adsorbed CH3CH2OH on Ru(0001) with preadsorbed CO at 9.8 per nm², A = 1.02 nm² / RPBE//rev-vdW-DF2 (remark: the same calculation in rev-vdW-DF2 missed its lab check on clean surfaces) / adsorption energy ΔE_ads (exothermic negative): 0.18 eV / coverage-induced change in adsorption energy from the clean surface (positive if weaker): 0.21 eV
rock salt MgO, Na dopant on a Mg site adjacent to a Na dopant on a Mg site, net charge -1, spin state S = 1/2, defect symmetry ~C2v / PBEsol on HSE06 geometries (remark: HSE06, which gave the structure, may spread the hole too far) / net unpaired spin on all magnesium atoms combined: -0.01 electrons / net unpaired spin on all sodium atoms combined: 0.00 electrons / net unpaired spin on all oxygen atoms combined: 1.01 electrons
H-terminated Ge(110) (apart from the reaction site), band of the S-H stretch of SH bonded to Ge (one mode per cell) at the reacting site after the step H2S(g) → SH* + H* (at two bonded surface atoms (bare Ge and bare Ge)), simulation cell of 1.4 nm² / r²SCAN+rVV10 (remark: not checked against measurements; the product may have lower forms) / out-of-plane IR intensity per cell: 0.0 km/mol
Si2N2O [Cmc21], vanadium dopant on a Si site, charge -1, spin 1, about C1 symmetry, nucleus: Si with 1 O at 1.63 Å and 3 N at 1.68 to 1.74 Å, 3.06 Å from the atom with the most spin / DFT-HSE06 (remark: the isotropic part lacks core polarization) / ²⁹Si isotropic hyperfine coupling constant: -13.9 MHz / b(²⁹Si) (A∥ = a + 2b): -0.98 MHz
thulium-doped ZrO2, antipolar orthorhombic phase (Pbca), 12.5% of cation sites doped, 3.12% of oxygen sites vacant as compensation, cell and ions relaxed to zero stress, single Zr28Tm4O62 SQS cell / DFT-r2SCAN (remark: not checked against measurements) / relative energy with respect to the ferroelectric Pca2_1 phase: -8.8 meV per formula unit
wurtzite AlN, Ti dopant on an Al site, neutral charge state, 1 unpaired electron, defect concentration 1 × 10²⁰ cm⁻³, T = 300 K, RTA / HSE06 (partly with r²SCAN force constants) + T-matrix and Boltzmann transport (remark: the same calculation in r2SCAN missed its lab check; leaves out scattering by the defect's spin or reorientation) / phonon frequency at 50% cumulative lattice thermal conductivity: 4.1 THz / cutoff phonon mean free path for 50% accumulation of κ_lat: 130 nm
decomposition of CH3CH2CH2N(CH3)CH3* into CH3CHCH2N(CH3)CH3* and H* over Ni/Si-terminated NiSi(010) (lattice constants ordered b < a < c) / optB88-vdW//rev-vdW-DF2 (remark: not checked against measurements) / ΔE_r (each adsorbed species calculated separately): -0.60 eV
the gas-phase protolysis CrO2Cl2 + HI → CrO2ClI + HCl / transition-state theory with Eckart tunneling on PBE0-D3(BJ)//ωB97X-D3(BJ) (remark: the same calculation in ωB97M-V missed its lab check on rates) / log10(k_∞/cm³ molecule⁻¹ s⁻¹) at 100 °C: -22.6 / log10(k_∞/cm³ molecule⁻¹ s⁻¹) at 200 °C: -20.6 / log10(k_∞/cm³ molecule⁻¹ s⁻¹) at 300 °C: -19.2 / log10(k_∞/cm³ molecule⁻¹ s⁻¹) at 400 °C: -18.3
diamond(111), with one H on each top C atom, ordered monolayer of the alkene C8H8 (C-H* + R-CH=CH2 → C-CH2CH2R*, R = phenyl), 4.56 molecules per nm², 2 per cell / optB88-vdW on rev-vdW-DF2 geometries (remark: this kind of calculation missed its lab check; such changes were mostly too negative) / vacuum level shift ΔE_vac on coating, excluding band bending: -0.22 eV
amorphous oxide of In and Ga in the atomic ratio 1:2, O atom (neighbours Ga at 1.81 Å (which has 4 O), In at 2.08 Å (5 O), In at 2.26 Å (5 O); 2.54 Å from the defect) at an O vacancy (charge 0; the missing O was bonded to 2 In and 1 Ga; nearest metals Ga at 1.5 Å, In at 1.8 Å, In at 2.3 Å, Ga at 3.4 Å and Ga at 3.4 Å) / r²SCAN ΔSCF (remark: not checked against measurements; a learned potential made the glass) / O 1s XPS binding energy shift vs. the mean over O atoms in the defect-free film: -0.45 eV
H adatom on the mixed Ru/Si-terminated (110) surface of CsCl-type RuSi with 5.1 I per nm² preadsorbed, A = 0.97 nm² / rev-vdW-DF2 (remark: the layer rearranges into a higher form than its reference, and a lower one may exist) / shortest H–Ru bond length between adsorbate and surface: 1.63 Å
aqueous cleavage of the Sn-O bond of Sn(CH3)(OH)2-OSn(OH)2CH3 (a cluster model of a tin-oxo resist) by H2O2 (keeping its O-O bond), microsolvated by 3 extra waters, 1 mol/L etchant, metal binds the entering ligand first / ωB97M-V/C-PCM//B3LYP-D4 (remark: this method missed its lab check; includes the metal's uptake of water; the metal may hold too few waters; forms with a further bridge, which can be much lower, were left out) / free energy of the pre-reaction complex with respect to the isolated reactants at 25 °C: -25.2 kJ mol⁻¹ / relative Gibbs energy of TS1 (Sn-O formation, 25 °C, separated reactants taken as zero): -15.0 kJ mol⁻¹ / Gibbs free energy of the first intermediate (bond intact, new non-water ligand on the metal) relative to the separated reactants at 25 °C: -28.1 kJ mol⁻¹ / Gibbs energy ΔG of transition state 2 (transfer of hydrogen) relative to the infinitely separated reactants at 25 °C: -19.5 kJ mol⁻¹ / ΔG of the second intermediate vs. separated reactants (bond intact, new ligand other than H2O on the metal, 25 °C): -23.2 kJ mol⁻¹ / Gibbs free energy change from the isolated reactants to transition state 3 (tin–oxygen bond scission) at 25 °C: -7.6 kJ mol⁻¹